First-principles data

1. amorphous SiBCN containing 8 atomic percent hydrogen (modeled as Si28B24N54C8H10), reaction Si-C + HF → Si-F + H-C of one molecule with one Si-C bond, at one 1.77 Å bond picked for a low product, with the attacked Si bonded to 2 N and 1 C, and the leaving C to 1 B and 2 Si at angles of 110° and 117° to the bond, in the product: r2SCAN+rVV10 (remark: the glass is a bond-switching model; other bonds change too; the molecule splits at another bond first; the attacked bond doesn't fully break) distance of the departing carbon atom from the attacked silicon atom 1.88 Å, interatomic distance from the attacked Si center to the F of the reacting molecule 1.61 Å, internuclear distance r from the transferred H to the F of the attacking molecule 2.73 Å, distance between the leaving C and the transferred H 1.11 Å
2. amorphous SiOCN with 11% H (modelled as Si40O40N18C10H14), reaction Si-C + HF → Si-F + H-C of one molecule with one Si-C bond, at one 1.98 Å bond picked for a low product, with the attacked Si bonded to 3 O and 1 C, and the leaving C to 2 H and 2 Si at angles of 101°, 102° and 140° to the bond, in the product: r2SCAN+rVV10 (remark: the glass is a bond-switching model) distance of the departing carbon atom from the attacked silicon atom 4.32 Å, interatomic distance from the attacked Si center to the F of the reacting molecule 1.58 Å, internuclear distance r from the transferred H to the F of the attacking molecule 2.10 Å, distance between the leaving C and the transferred H 1.09 Å
3. hydrogenated amorphous silicon carbide (SiC:H) with 42% H (modelled as Si40C44H60), reaction Si-CH3 + H2O → Si-OH + CH4 of one molecule with one Si-CH3 bond, at one 1.85 Å bond picked for a low transition state, with the attacked Si bonded to 4 C, and the leaving C to 3 H and 1 Si at angles of 105°, 111° and 116° to the bond, with the molecule beside it, before it reacts: r2SCAN+rVV10 (remark: the glass is a bond-switching model) distance of the departing carbon atom from the attacked silicon atom 1.85 Å, interatomic distance from the attacked Si center to the O of the reacting molecule 3.37 Å, internuclear distance r from the transferred H to the O of the attacking molecule 0.97 Å, distance between the leaving C and the transferred H 4.07 Å
4. OSG network (SiCOH) of composition Si27C18O45H54 with 1.5 silicon atoms per CH3 group, reaction Si-CH3 + NH3 → Si-NH2 + CH4 of one molecule with one Si-CH3 bond, at one 1.83 Å bond picked for a low transition state, with the attacked Si bonded to 3 O and 1 C, and the leaving C to 3 H and 1 Si at angles of 110°, 110° and 113° to the bond, with the molecule beside it, before it reacts: r2SCAN+rVV10 (remark: the glass is a bond-switching model) distance of the departing carbon atom from the attacked silicon atom 1.88 Å, interatomic distance from the attacked Si center to the N of the reacting molecule 2.10 Å, internuclear distance r from the transferred H to the N of the attacking molecule 1.02 Å, distance between the leaving C and the transferred H 2.62 Å
5. a-SiCN:H with 39 at.% H (modeled as Si36N22C28H54), reaction Si-C + NH3 → Si-NH2 + H-C of one molecule with one Si-C bond, at one 1.92 Å bond picked for a low transition state, with the attacked Si bonded to 2 N and 2 C, and the leaving C to 1 H and 3 Si at angles of 93°, 102° and 146° to the bond, with the molecule beside it, before it reacts: r2SCAN+rVV10 (remark: the glass is a bond-switching model) distance of the departing carbon atom from the attacked silicon atom 1.93 Å, interatomic distance from the attacked Si center to the N of the reacting molecule 4.18 Å, internuclear distance r from the transferred H to the N of the attacking molecule 1.02 Å, distance between the leaving C and the transferred H 5.37 Å
6. amorphous organosilicate dielectric (SiCOH) with a CH2 bridge fraction of 0.25 (model composition Si32C16O48H32), reaction Si-C + HF → Si-F + H-C of one molecule with one Si-C bond, at one 1.86 Å bond picked for a low transition state, with the attacked Si bonded to 2 O and 2 C, and the leaving C to 2 H and 2 Si at angles of 105°, 106° and 126° to the bond, with the molecule beside it, before it reacts: r2SCAN+rVV10 (remark: the glass is a bond-switching model) distance of the departing carbon atom from the attacked silicon atom 1.86 Å, interatomic distance from the attacked Si center to the F of the reacting molecule 3.11 Å, internuclear distance r from the transferred H to the F of the attacking molecule 0.96 Å, distance between the leaving C and the transferred H 2.70 Å
7. a-SiCN:H with 21 at.% H (modeled as Si46N32C26H28), reaction Si-C + HF → Si-F + H-C of one molecule with one Si-C bond, at one 1.91 Å bond picked as typical, with the attacked Si bonded to 2 N and 2 C, and the leaving C to 4 Si at angles of 98°, 118° and 137° to the bond, in the product: r2SCAN+rVV10 (remark: the glass is a bond-switching model; other bonds change too) distance of the departing carbon atom from the attacked silicon atom 3.01 Å, interatomic distance from the attacked Si center to the F of the reacting molecule 1.65 Å, internuclear distance r from the transferred H to the F of the attacking molecule 2.07 Å, distance between the leaving C and the transferred H 1.08 Å
8. OSG (SiCOH) with one methyl group per Si atom (modeled as Si22C22O33H66), reaction Si-CH3 + HF → Si-F + CH4 of one molecule with one Si-CH3 bond, at one 1.84 Å bond picked as typical, with the attacked Si bonded to 3 O and 1 C, and the leaving C to 3 H and 1 Si at angles of 110°, 111° and 113° to the bond, with the molecule beside it, before it reacts: r2SCAN+rVV10 (remark: the glass is a bond-switching model) distance of the departing carbon atom from the attacked silicon atom 1.84 Å, interatomic distance from the attacked Si center to the F of the reacting molecule 3.53 Å, internuclear distance r from the transferred H to the F of the attacking molecule 0.96 Å, distance between the leaving C and the transferred H 2.92 Å
9. amorphous Si-O-C network in which 9% of the atoms are C and none are H (model stoichiometry Si42C10O64), reaction Si-C + HF → Si-F + H-C of one molecule with one Si-C bond, at one 2.05 Å bond picked for a low transition state, with the attacked Si bonded to 2 O and 2 C, and the leaving C to 4 Si at angles of 100°, 101° and 113° to the bond, in the product: r2SCAN+rVV10 (remark: the glass is a bond-switching model) distance of the departing carbon atom from the attacked silicon atom 3.38 Å, interatomic distance from the attacked Si center to the F of the reacting molecule 1.61 Å, internuclear distance r from the transferred H to the F of the attacking molecule 3.79 Å, distance between the leaving C and the transferred H 1.10 Å
10. carbon-doped oxide (SiCOH) with one CH3 for every three Si (amorphous Si30C10O55H30 model), reaction Si-CH3 + HF → Si-F + CH4 of one molecule with one Si-CH3 bond, at one 1.83 Å bond picked as typical, with the attacked Si bonded to 3 O and 1 C, and the leaving C to 3 H and 1 Si at angles of 110°, 111° and 112° to the bond, with the molecule beside it, before it reacts: r2SCAN+rVV10 (remark: the glass is a bond-switching model) distance of the departing carbon atom from the attacked silicon atom 1.83 Å, interatomic distance from the attacked Si center to the F of the reacting molecule 3.57 Å, internuclear distance r from the transferred H to the F of the attacking molecule 0.95 Å, distance between the leaving C and the transferred H 2.93 Å